Calculated properties

amorphous SiO₂ surface at a coverage of 4.1 OH per nm², C atom (in a molecule with no bond to the surface; bonded to H and 2 O) of intact adsorbed HCOOH, adsorbed at a surface density of 0.69 × 10¹⁴ per cm²
functional: r2SCAN+rVV10
remark: one small patch, and a learned potential made the glass; the surface is metastable, as it has a lower form
C–H bond length: 1.10 Å
d_min(C–O): 1.22 Å
longest C–O bond length: 1.31 Å
z coordinate relative to the highest non-hydrogen atom of the slab without adsorbate: -0.6 Å

borosilicate glass with four B to 15 Si (modelled as Si30B8O72), reaction Si-O + H2O → Si-OH + H-O of one molecule with one Si-O bond, at one 1.63 Å bond picked as typical, with the attacked Si bonded to 4 O, and the leaving O to 2 Si at an angle of 140° to the bond, at the transition state
functional: r2SCAN+rVV10
remark: the glass is a bond-switching model
imaginary frequency (rest of the glass fixed): 366 cm^-1
separation between the Si under attack and the departing O: 1.97 Å
interatomic distance from the attacked Si center to the O of the reacting molecule: 1.78 Å
O(molecule)–H(transferred) distance: 1.33 Å
distance d(O–H) between the leaving and transferred atoms: 1.10 Å